Calculated properties

bare W(110) surface relative to amorphous SiO₂ with 4.1 OH nm⁻², initial uptake of HfI4 after the inhibitor acetylacetone (enol) (100 Pa; a full layer wherever it stays), precursor pressure of 10 Pa
functional: transition-state theory on rev-vdW-DF2//r2SCAN+rVV10 (no better than guessing on published processes)
remark: this method missed its lab check on sticking probabilities; first steps on ideal surfaces, not a film's selectivity; one patch of a glass that a learned potential made; the reference surface relaxed to a lower form; the slab has a lower form; this approach missed its lab check on selectivity
log10[uptake rate on W(110) / uptake rate on SiO₂] at 150 °C: -19.8
log10[uptake rate on W(110) / uptake rate on SiO₂] at 250 °C: -17.7